- Co3InGaO6 [No. 8]: r²SCAN largest spin moment on one atom 2.610 μB
- Pt6AgZn [P4/mmm], -0.5% uniaxial strain along [100]: GGA-PBEsol volume 14.9 Å³ per atom
- GeSiN2O [No. 4], (100) biaxial strain, ε = +2%: GGA-PBE (remark: doubtful) longest distance from O to its first shell of neighbours 1.782 Å
- PbSnZr2O6 [P4/mmm]: GGA-PBEsol energy of formation -2.47 eV per atom
- wurtzite magnesium telluride: vdW-DF-cx lowest optical phonon at the zone centre (negative if imaginary) 35.44 cm⁻¹
- NiSnO2Cl2, ultrathin sheet, -0.75% uniaxial strain along the shortest lattice vector: LDA largest spin moment on one atom 1.460 μB, energy relative to the unstrained cell 0.538 meV/atom
- GeSc4Te7 [No. 164], (0001) biaxial strain, ε = +0.8%: GGA-PBE mean electron mass 0.63 electron masses
- Pt2Co2GeSi3 [No. 6]: PET-OMat-S (machine-learned potential) energy of formation -0.54 eV per atom
- Cu4ClI3 [Cm], at 1 GPa: GFN1-xTB (tight binding) mean electron mass 0.22 electron masses
- NbW3S8 [No. 187], (0001) biaxial strain, ε = -3%: PBE+D3(BJ) strain normal to the (0001) plane 0.935 %
- GeSi2O6 [No. 5], (100) biaxial strain, ε = -1.5%: GGA-PBE lattice constant a 8.884 Å, lattice constant b 4.924 Å, lattice constant c 5.502 Å, density 3.102 g/cm³, mean distance to the nearest neighbour 1.655 Å, shortest distance from Si to its first shell of neighbours 1.637 Å
- GeC, sheet, +0.8% uniaxial strain along a shortest lattice vector: MS2 calculated band gap 2.28 eV